DFT results

Task: estimate the r2SCAN meta-GGA result for a free-standing 0.63 nm diameter [100] nanowire of Ru2Al3 [I4/mmm] (7 atoms per repeat, as Al4Ru3) (remark: magnetic here, unlike the bulk, perhaps spuriously).
Answer: mean change in bond length on relaxing from the ideal cut -2.6 % and largest distance between nuclei across the wire 4.5 Å